Computed values

r2SCAN+rVV10 gives perovskite BaTiO3 with 4 Ca for Ba in 8 formula units (one quasi-random cell, stress-free) (remark: not checked against measurements; the perovskite cell's tilts and polarity may come from its cation order) an energy relative to 0.5 perovskite BaTiO3 + 0.5 perovskite CaTiO3 of 168.8 meV per formula unit.